According to r²SCAN+rVV10 with HSE06 band edges, a cubic GaN(110)/Bi$_{4}$Ge$_{3}$O$_{12}$(110) stack has a valence-band edge of GaN above that of Bi$_{4}$Ge$_{3}$O$_{12}$ of 1.43 eV.
At the r²SCAN+rVV10 with HSE06 band edges level, a hexagonal CdSe(10-10)/GaS(0001) stack shows a valence-band edge of CdSe above that of GaS of 0.00 eV and a conduction-band edge of CdSe above that of GaS of -0.82 eV.
At the r²SCAN+rVV10 with dielectric-dependent hybrid r²SCAN band edges level, I-42d CuGaSe2(110) on I-42d ZnSiAs2(110) (remark: not checked against measurements) shows a valence-band edge of CuGaSe$_{2}$ above that of ZnSiAs$_{2}$ of -0.13 eV and a conduction-band edge of CuGaSe$_{2}$ above that of ZnSiAs$_{2}$ of -0.58 eV.
At the r²SCAN+rVV10 with HSE06 band edges level, BaSnF6(10-10) (R-3) grown on ZrO2(100) (Pca2_1) shows a valence-band edge of BaSnF$_{6}$ above that of ZrO$_{2}$ of -3.04 eV and a conduction-band edge of BaSnF$_{6}$ above that of ZrO$_{2}$ of -0.79 eV.